PET-OMat-S (machine-learned potential) predicts that YbAu2 in Fd-3m has a B0 of 110 GPa.

HSE06 predicts that Ga2BN2Sb in P3m1 has a calculated electronic band gap of 0.0 eV.

rev-vdW-DF2 predicts that monoclinic AsS₂ in C2/m, no. 12 has an average volume per atom of 23 Å³ per atom.

r2SCAN+rVV10 predicts that monoclinic monogermane in C2/c, no. 15 (external pressure of 2 GPa) has an average volume per atom of 10 Å³ per atom.